Simulation summary

Compound & Symmetry & System & Theory & Remark & Result \\
\hline
orthorhombic Ga2Hf5Ir & No. 69 & Hf-site Sc (ScHf) (6-fold site), 1 of 20 replaced & r2SCAN+SOC & - & density of states within about 0.4 eV of the Fermi level 0.941 states/eV per atom \\
tetragonal BaCaFeO6Sr & No. 82 & - & vdW-DF-cx+SOC & - & largest spin moment on one atom 2.254 μB; largest orbital moment on one atom, in size 0.002 μB \\
orthorhombic Fe3N2 & No. 62 & - & AM05 & - & density of states within about 0.4 eV of the Fermi level 0.846 states/eV per atom; spin polarisation near the Fermi level -25.50 %; largest spin moment on one atom 2.588 μB \\
orthorhombic AuV2 & No. 69 & - & DFT-PBEsol & - & elastic Debye temperature 319.4 K \\
Ga4Al4N7As & Cm & - & PET-OMAD-S (machine-learned potential) & - & bulk modulus 156 GPa \\
trigonal C6NbTa5 & No. 164 & neutral B in an interstitial position (B_i), periodic cell with 48 atoms & optB88-vdW & - & density of states within about 0.4 eV of the Fermi level 0.308 states/eV per atom \\
cubic In2Pt & No. 225 & Pt-site Sn (SnPt), 1 of 8 replaced & DFT-r2SCAN & - & lattice constant a 6.472 Å; mean distance from the doped site to its 8 nearest neighbours 2.981 Å; change in volume per atom 3.224 % \\
orthorhombic Fe2Pd6V & No. 69 & (010) slab, 11.2 Å thick & DFT-PBEsol & doubtful & surface energy 1.61 J/m² \\